beta-molybdenum monoboride (Cmcm, orthorhombic), +0.8% uniaxial strain along [010] by DFT (PBEsol) -> ΔE vs. the undeformed cell 0.799 meV/atom, uniaxial normal stress (compression negative) 3.260 GPa
gamma titanium monoaluminide, -1% uniaxial strain along [001] by MACE-MPA-0 (machine-learned potential) -> ΔE vs. the undeformed cell 0.488 meV/atom, uniaxial normal stress (compression negative) -0.961 GPa